At the r2SCAN level, Hg substituting for Na in KNa2VO4 (I-42m) (1 in 8) shows a net spin moment of the cell of 1 μB and a largest spin moment on one atom of 0.256 μB.

At the SevenNet-0 (machine-learned potential) level, a neutral V(Ta) center in Fe9NbTa2 (No. 166) (36-atom supercell, referenced to the pure elements) shows a formation energy of 3.11 eV.